Simulation summary

formula  system  method  remark  barrier height ΔE‡ referenced to the adsorbed reactant state [eV]  relative energy of the TS (separated reactants = 0) [eV]  transition-state energy relative to the adsorbed products [eV]  overall ΔE‡ including the desorption step (greatest rise from any state to any that follows it) [eV]
amorphous SiO2 surface with 4.1 OH groups per square nanometer  reaction O-H* + Ta(NMe2)5 → O-Ta(NMe2)4* + HNMe2 (first ligand exchange), 1.45 nm² cell  r2SCAN+rVV10  this method missed its lab check on barriers; a barrierless path may exist; a lower path may exist; one patch of a glass that a learned potential made  0.02  -1.24  0.72  0.49